formula & theory & remark & result \\
\hline
P42/mnm GeO2(110) on P-4m2 CdZnTe2(100) [zincblende (110)] & r2SCAN+rVV10 & - & W_sep 0.85 J/m2; shortest film–substrate distance 2.24 Å; interface dipole potential step ΔV 1.12 eV \\
cubic HoHg(110)/monoclinic MoO2(10-1) stack & r2SCAN+rVV10 & - & W_sep 2.61 J/m2; shortest film–substrate distance 2.11 Å; contact potential across the interface -1.00 eV \\
rhombohedral FeBO3(0001)/hexagonal BN(0001) stack & r2SCAN+rVV10 & - & W_sep 0.29 J/m2; shortest film–substrate distance 2.90 Å; interface dipole potential step ΔV 0.34 eV \\
tetragonal MnIr(112)/tetragonal Si3Ge(112) [diamond structure (110)] stack & r2SCAN+rVV10 & this method failed a lab check: work of separation & W_sep 4.08 J/m2 \\
Cr(110) on Ti-ended Ti2AlN(0001) (211 MAX structure) & r2SCAN+rVV10 & - & W_sep 4.69 J/m2; work of adhesion (lesser of the work of separation and twice the metal surface energy) 4.69 J/m2; Young contact angle θ_Y 60 °; interfacial distance 2.37 Å \\
Cmcm Pd3S(110) on Pm-3n Cr3Si(110) & r2SCAN+rVV10 & - & W_sep 5.15 J/m2; shortest film–substrate distance 2.27 Å; contact potential across the interface 0.78 eV \\
rock salt-type CaO(001) covered by Zn(0001) & r2SCAN+rVV10 & this method failed a lab check: a work of adhesion's change between two substrates & W_sep 0.76 J/m2; work of adhesion (lesser of the work of separation and twice the metal surface energy) 0.76 J/m2; Young contact angle θ_Y 71 ° \\
F-43m BN(110) on Pmc21 AlGaN2(100) [wurtzite (11-20)] & r2SCAN+rVV10 & - & W_sep 1.26 J/m2; shortest film–substrate distance 1.45 Å; interface dipole potential step ΔV 0.98 eV \\